Simulation summary

| formula | symmetry | system | theory | remark | result |
|---|---|---|---|---|---|
| γ-zinc dichloride | - | - | rev-vdW-DF2 | not checked against measurements; has imaginary modes | formation free energy at 200 °C including harmonic vibrational contributions, with solid Zn and Cl<sub>2</sub> gas at 1 bar as reference states -1.012 eV/atom; formation free energy at 300 °C including harmonic vibrational contributions, with solid Zn and Cl<sub>2</sub> gas at 1 bar as reference states -0.961 eV/atom; formation free energy at 400 °C including harmonic vibrational contributions, with solid Zn and Cl<sub>2</sub> gas at 1 bar as reference states -0.910 eV/atom |
| gas-phase reaction Ta(NEt)Br3 → Ta(NEt)Br2 + Br | - | - | a collision-limit estimate on r2SCAN-D4//PBE0-D3(BJ) | not checked against measurements | log10 of the upper limit to the high-pressure-limit rate constant (s⁻¹) at 200 °C -27.9; log10 of the upper limit to the high-pressure-limit rate constant (s⁻¹) at 300 °C -19.9; log10 of the upper limit to the high-pressure-limit rate constant (s⁻¹) at 400 °C -14.4 |
| low quartz (silicon dioxide) | - | defect pair of a C substitutional on Si and an O self-interstitial, lowest-energy configuration for each charge state | hybrid DFT (HSE06) | the supercell may bias an open shell's anisotropy; it may have changed its form; not checked against measurements | strain-induced shift in formation energy under +2% in-plane biaxial strain on (001), q = +1, E<sub>F</sub> = E<sub>VBM</sub> 86 meV |
| Ge (germanium) | - | interstitial Cr (Cr<sub>i</sub>) diffusion, path: the lowest for long-range travel, charge +1 | DFT (PBEsol) | the same calculation in r2SCAN missed its lab check | activation volume for migration (positive when the barrier increases with pressure) 6.3 Å³; dE_m/dε for in-plane biaxial strain, (001) plane (ε > 0 in tension) -31 meV/%; minimum strain derivative of the migration barrier over orientations, uniaxial stress along [110] (tensile strain positive) -17 meV/%; largest (most positive) strain coefficient of the migration energy among orientations, under uniaxial tension along [110] -12 meV/% |
| corundum (aluminum oxide) | - | defect pair of a Cl substitutional on O and a Ge substitutional on Al, charge 0, atom: Cl with 3 Al at 2.13 to 2.24 Å, 1 Ge at 2.46 Å and 5 O at 2.70 to 2.74 Å, part of the defect | HSE06 ΔSCF on r2SCAN geometries | such values missed their lab check, which had only other elements | Cl 2p core-level shift with respect to Cl_O in the +1 charge state -1.01 eV |
| W (tungsten) | No. 229 | substitutional Mg (W site) at the 1/2⟨111⟩ dislocation of edge character, slip vector 1/2⟨111⟩ on (110), line sense along ⟨112⟩, one defect per 7.7 Å of dislocation length | DFT (PBEsol) | the same calculation in r2SCAN missed its lab check | dislocation binding energy E<sub>b</sub> (E<sub>b</sub> > 0 means attraction) 0.87 eV |
| Σ29 (520)[001] symmetric tilt grain boundary in CsCl-type NiAl | - | - | PBEsol + Landauer transport | the same calculation in r2SCAN missed its lab check on pure metals' clean boundaries | AR 0.783 fΩ m²; mean electron reflection probability 44.2 %; ballistic Landauer conductance per unit area 0.5649 ×10¹⁵ S/m² |
| CH<sub>4</sub>* → CH<sub>3</sub>* + H* on Ru(10-15) | - | - | RPBE//rev-vdW-DF2 | - | activation barrier relative to the adsorbed reactant 0.66 eV; transition-state energy relative to the gas-phase reactant 0.75 eV |